Calculated properties

Ge(111):H (1 H per top Ge), etch step (*Ge)Ge(OH)3 + HF(g) → *GeH + GeF(OH)3(g) (HF breaking the last Ge-Ge back bond), computational cell spanning 1.25 nm² in the surface plane by r²SCAN+rVV10 (remark: this method missed its lab check on barriers) -> E_act (adsorbed reactants → TS) 1.93 eV, TS energy relative to isolated reactants 1.29 eV, reverse barrier height measured from the adsorbed product state 1.46 eV